Computed values

Task: estimate the r²SCAN+rVV10 result for the reaction Si-CH3 + H2 → Si-H + CH4 of one molecule with one Si-CH3 bond in Si₂₂C₂₂O₃₃H₆₆ model of organosilicate glass (SiCOH) with a methyl-to-silicon ratio of 1 (single representative site before gas exposure, Si-C length 1.84 Å, attacked Si coordination 3 O + 1 C, leaving C coordination 3 H + 1 Si, angles at C of 110, 111 and 113 deg to the bond) (remark: the glass is a bond-switching model).
Answer: net atomic charge on the attacked Si (Bader) 3.15 e and atoms-in-molecules (AIM) net charge of the leaving carbon -0.75 e

Task: estimate the transition-state theory on HSE06-D3(BJ)//r²SCAN+rVV10 result for the reaction (O)2Hf(NEtMe)2* + H2O → (O)2Hf(NEtMe)(OH)* + HNEtMe (co-reactant's ligand exchange; following O-H* + Hf(NEtMe)4 → O-Hf(NEtMe)3* + HNEtMe and then O-H* + O-Hf(NEtMe)3* → (O)2Hf(NEtMe)2* + HNEtMe; the grafted Hf is bonded to three O of the surface) on hydroxylated monoclinic HfO2(-111), with 2.3 terminal OH and 2.3 bridging OH per nm² (1.31 nm² cell) (remark: r2SCAN+rVV10 missed its lab check on barriers; the products lie above the transition state).
Answer: log10 k (s⁻¹) for barrier crossing from the adsorbed state, 100 °C 3.3, log10 k (s⁻¹) for barrier crossing from the adsorbed state, 200 °C 5.3, log10 k (s⁻¹) for barrier crossing from the adsorbed state, 300 °C 6.7 and log10 k (s⁻¹) for barrier crossing from the adsorbed state, 400 °C 7.6